DFT results

compound  symmetry  case  method  strain component in the direction normal to (001) [%]
orthorhombic Bi2Ba2O5  Ima2  (001)-plane biaxial strain: -4.5%  hybrid DFT (HSE06)  3.650
La5Cd2Sn  I4/mcm  -1.2% biaxial strain in the (001) plane  DFT (r2SCAN)  1.329
tetragonal ZrHfSc6Mg4  I4/mmm  (001)-plane biaxial strain: +1%  DFT (r2SCAN)  -1.415
V2PdSi2  P4/mbm  -0.75% biaxial strain in the (001) plane  DFT (r2SCAN)  0.952
Fe6PtPdNi2  P4mm  -4.5% biaxial strain in the (001) plane  DFT-PBEsol  7.939
tetragonal Ga2Se2Te  I4_1md  (001)-plane biaxial strain: -0.75%  hybrid DFT (HSE06)  0.389
tetragonal AlGa2As3  I-4m2  (001)-plane biaxial strain: +2.4%  DFT (r2SCAN)  -2.175
tetragonal GaCu2AgTe4  I-42m  (001)-plane biaxial strain: +1%  DFT (r2SCAN)  -1.401